Compound	System	Functional	Remark	Surface stress component parallel to the 5.81 Å lattice vector (positive = tensile) [N/m]	in-plane surface stress normal to the 5.81 Å lattice vector (positive = tensile) [N/m]	Surface shear stress magnitude along the 5.81 Å cell vector [N/m]
(001) slab in vacuum with 6 cation layers cleaved from bulk θ-Al₂O₃ (space group C2/m)	2×1 slab supercell, top and bottom each binding 2 NH₃ per 34 Å² cell, (hkl) in the 11.8 × 2.9 × 5.6 Å setting	r²SCAN+rVV10	not checked against measurements	-2.17	-0.88	0.86